Calculated properties

Within DFT-HSE06, KMgAgTe2 in I-4m2, #119 is found to have a mean electron mass of 0.19 electron masses. lithium monosilicide in P3m1, #156 was studied in vdW-DF, where its density of states within about 0.2 eV of the Fermi level equals 0.079 states/eV per atom. Within PET-OMat-S (machine-learned potential), Bi2ZrO5 in Cmc21 (remark: without LO-TO splitting) is found to have a top optical phonon of 789 cm⁻¹. Within DFT-r2SCAN, Cu2InGaTe2Se2 in Fmm2 (remark: without LO-TO splitting) is found to have a top optical phonon of 230 cm⁻¹. Hg2Zn3S4Se in R3m was studied in DFT-PBEsol (remark: without LO-TO splitting), where its top optical phonon equals 327 cm⁻¹. TaPt in Cmcm, #63 ((010) in-plane biaxial strain of -1.5%) was studied in DFT-PBEsol, where its volume equals 16.1 Å³ per atom. Within DFT-HSE06, BaAuSi3 in I4mm, #107 is found to have a volume of 20.4 Å³ per atom. Within HISS, Pb2CdSnS4 in Pmm2, #25 is found to have a theoretical smallest direct gap of 0.288 eV.